r2SCAN ΔSCF on r2SCAN+rVV10 geometries predicts that an O atom (in HOZn; bonded to H and Zn, and to Zn of the surface; accepting an H bond from O) of the adsorbed product of the step O-ZnEt* + H2O → O-Zn(OH)* + C2H6 (earlier: ZnEt2 binds at O-H and loses Et as C2H6) on (0001) face of wurtzite-structure ZnO after hydroxylation, carrying 5.6 OH bridges per nm² (at a coverage of 0.92/nm²) (remark: its lab check passed, but had no case like this; the slab has an unscreened polarization field; the product may have lower forms) has a final-state (screening) part of the O 1s shift (relative to the substrate's own line) of 1.10 eV.